| formula | symmetry | case | theory | result |
|---|---|---|---|---|
| Sn3GeO8 | Immm | interstitial Cl | r2SCAN, against HSE06's band edges | donor energy level below the bottom of the conduction band 0.84 eV; deepest defect level measured from the nearest band edge 0.84 eV |
| HfPt₁₂Sn₃ | P4/mmm | - | r²SCAN | ρ 18.36 g/cm3; signed distance to the hull of all other phases (positive above) 0 meV/atom; E_coh per atom 5.86 eV atom⁻¹; density of states at the Fermi level 0.26 per eV per atom |